Calculated properties

GGA-PBEsol gives tetragonal Fe2Ba2OSe2F2 [I4/mmm] a bulk modulus of 68 GPa. PET-MAD-S 1.6 (machine-learned potential) gives cubic AlHf7N2 [Fm-3m] a bulk modulus of 138 GPa. SevenNet-0+D3(BJ) (machine-learned potential) gives rhombohedral H4GeNBr3 [R3] a bulk modulus of 13 GPa. GGA-PBEsol gives RbNaPb2P2 [P3m1] a bulk modulus of 25 GPa. PET-MAD-S 1.6 (machine-learned potential) predicts that Sr2CN2Cl2 [P-3m1] has a bulk modulus of 22 GPa. GGA-PBEsol gives MnPd2Pt9 [P4/mmm] (on the lattice of MnCo2Pt9) a bulk modulus of 314 GPa. PET-OMAD-S (machine-learned potential) gives rhombohedral Al3Ga3InAs7 [R3m] a bulk modulus of 63 GPa. r²SCAN gives tetragonal GaCr7 [I4/mmm] (remark: doubtful) a bulk modulus of 115 GPa. GGA-PBEsol gives LaRuSi2 [Cmcm] a bulk modulus of 123 GPa. PET-OMAD-S (machine-learned potential) gives rhombohedral HfKS2 [R-3m] a bulk modulus of 64 GPa. rVV10 gives NaLiNb2S4 [P-3m1] a bulk modulus of 79 GPa. GGA-PBEsol predicts that tetragonal Na2K2PoSe [P4/nmm] has a bulk modulus of 18 GPa. HSE12 predicts that rhombohedral NbMn2CuO6 [R3] has a bulk modulus of 129 GPa. GGA-PBEsol predicts that monoclinic BiCs4PO5 [Cm] has a bulk modulus of 19 GPa. GGA-PBEsol gives In2BiSe [Imma] a bulk modulus of 53 GPa. PET-MAD-S 1.6 (machine-learned potential) gives MgSiCl6 [R-3] a bulk modulus of 36 GPa. SevenNet-l3i5 (machine-learned potential) gives trigonal CoAs2O6 [P-31m] a bulk modulus of 142 GPa. GGA-PBEsol gives Sc4AgNi2Li [R-3m] a bulk modulus of 88 GPa. DFT-LDA predicts that trigonal Pb2SnSe3 [P-3m1] has a bulk modulus of 59 GPa. PET-OMat-S (machine-learned potential) predicts that Y2ZnN [Cmcm] has a bulk modulus of 82 GPa. r²SCAN predicts that rhombohedral AlPdSr2 [R3m] has a bulk modulus of 24 GPa. GFN1-xTB (tight binding) gives rhombohedral Ga2InBP4 [R3m] a bulk modulus of 84 GPa. GGA-PBEsol gives monoclinic PbSrBa2S4 [P2/m] (constrained to the Ba2SrCaS4 lattice) a bulk modulus of 58 GPa. SevenNet-l3i5 (machine-learned potential) gives trigonal AgAcTeO6 [P312] a bulk modulus of 105 GPa.